DFT results

Calculations on F_i in a-In-Ga-O (In:Ga = 3:1) (site of a twofold-coordinated fluoride anion at charge -1, F–In distances of 2.05 and 2.18 Å, Fermi energy at the conduction band edge, with respect to ½F2) with HSE06 (remark: a learned potential made the glass; not checked against measurements; one site in one model) yield an energy of formation for charge state -1 of -2.79 eV.

Calculations on Chevrel-phase AgMo6Se8 (r2SCAN-relaxed structure) with PBEsol yield a ballistic-limit conductance per cross-sectional area, current crossing the (0001) plane of 0.191 ×10¹⁵ S/m², a ballistic-limit conductance per cross-sectional area, current crossing the (10-10) plane of 0.202 ×10¹⁵ S/m², a ballistic-limit conductance per cross-sectional area, current crossing the (11-20) plane of 0.197 ×10¹⁵ S/m² and a ballistic-limit conductance per cross-sectional area, current crossing the (10-11) plane of 0.197 ×10¹⁵ S/m².

Calculations on Al(CH3)3Cl(a) → Al(CH3)3(a) + Cl(a) on Al3Sc(111)-Al/Sc with harmonic transition-state theory on RPBE//rev-vdW-DF2 (remark: the path may rise further; only an estimate, as no saddle converged) yield a 300 °C reverse rate constant per site at unit coverages, log10(k/s⁻¹) of 8.4.

Calculations on a Zn atom (bonded to 3 O; 2.61 Å from the defect) at interstitial H (charge -1; as a hydroxyl; nearest metals In at 2.6 Å, Zn at 2.6 Å, In at 2.7 Å, Zn at 2.7 Å and In at 2.8 Å) in amorphous phase of In-Ga-Zn-O with 5:1:6 cation stoichiometry with HSE06 on r²SCAN geometries (remark: such values missed their lab check; a learned potential made the glass; the structure isn't a minimum in HSE06; it may ionize in a larger cell; metals trap two of the electrons, and in HSE06 such forms are almost never as stable as charge +1) yield a ⁶⁷Zn NQCC (C_Q) of 53.3 MHz.

Calculations on the reaction 1/2 N2(g) → N(surface) on initially clean Mo(100) after adsorption of 2.5 N atoms per nm² (lateral cell area of 0.79 nm²) with RPBE//r²SCAN+rVV10 (remark: r2SCAN+rVV10 missed its lab check; r2SCAN+rVV10's magnetism here may be an artefact) yield an average reaction energy from zero to this coverage of -2.04 eV and a coverage-averaged reaction energy, 1.3 nm⁻² → this coverage of -2.18 eV.

Calculations on the Si-terminated CoSi2(111) slab with Sb substituted at one Si site 1.5 Å below the surface with RPBE on rescaled rev-vdW-DF2 geometries (remark: the same calculation in rev-vdW-DF2 missed its lab check on pure metals; the thin clean slab is slightly more stable with its upper planes slid; metastable, as the impurity lies lower away from the site) yield an E_form(Sb_Si) with respect to SbH3(g) − 3/2 H2(g) and solid Si of 0.72 eV and a segregation energy E_seg with respect to the same type of site at a depth of 6.1 Å (negative if this site is favoured) of 0.00 eV.

Calculations on lone titanium atom on a free-standing one-layer 1H-MoS2 membrane with one vacant S column (two S atoms missing) (as adsorbed, periodic sheet model with 79 atoms) with r²SCAN+rVV10 yield an E_HOMO − E_vac (atom side) of -5.63 eV and a LUMO energy relative to the vacuum level on the atom's side of -4.43 eV.

Calculations on the gas-phase oxygen transfer Rh(acac) + N2O → RhO(acac) + N2 (acac: acetylacetonate) with transition-state theory with Eckart tunneling on r²SCAN-D4//ωB97X-D3(BJ) (remark: the same calculation in ωB97M-V missed its lab check on rates; a ground state's spin is unsure) yield a log10(k_∞/cm³ molecule⁻¹ s⁻¹) at 100 °C of -12.9, a log10(k_∞/cm³ molecule⁻¹ s⁻¹) at 200 °C of -13.1, a log10(k_∞/cm³ molecule⁻¹ s⁻¹) at 300 °C of -13.3 and a log10(k_∞/cm³ molecule⁻¹ s⁻¹) at 400 °C of -13.3.

Calculations on a Hf atom (bonded to 4 N and C, and to 2 O of the surface) of intact adsorbed Hf(NEtMe)4 on hydroxylated monoclinic HfO2(-111), with 2.3 terminal OH and 2.3 bridging OH per nm² (coverage 0.76 per nm²) with r²SCAN ΔSCF on r²SCAN+rVV10 geometries (remark: its lab check passed, but had no case like this; its calibration, in a metal, may not carry over; less sure for a transition metal in a compound) yield a Hf 4f7/2 binding energy (referenced to the vacuum level of the adsorbate-free surface, calibrated to one measured line) of 20.92 eV.

Calculations on gaseous ZrEt with PBE0-D3(BJ) (remark: a ground state's spin is unsure) yield an energy of the quartet relative to the doublet of -11.0 kJ/mol.

Calculations on benzotriazole adsorbed on hydroxylated α-Al2O3(0001), with 15.3 bridging OH per nm² (non-dissociative adsorption, θ = 0.73 nm⁻²) with r²SCAN+rVV10 (remark: not checked against measurements) yield an adsorption energy (negative if bound) of -1.02 eV.

Calculations on an antiparallel bilayer of HfSe2 in AbC AcB stacking (at -4% biaxial strain, sites lettered from the bottom, anions in capitals) with rev-vdW-DF2 with spin-orbit coupling (remark: not checked against measurements; rough, as the gap is nearly or fully closed) yield a difference in mean electrostatic potential at the atomic sites (upper layer minus lower) of -1.8 mV.